First-principles data

- ferroelectric orthorhombic HfO$_2$, N$_{O}$-N$_{O}$ associate, charge -1, spin 1/2, on the O site with 3 Hf at a mean 2.10 Å and the O site with 4 Hf at a mean 2.18 Å, about C1 symmetry, nucleus: Hf with 2 N at 2.10 to 2.15 Å and 5 O at 2.12 to 2.21 Å, 2.1 Å from the atom with the most spin: DD-PBE0 on HSE06 geometries (remark: this charge is never the stable one; the electron may be partly the host's own) integrated spin magnetization in the atom's Voronoi volume -0.011 electrons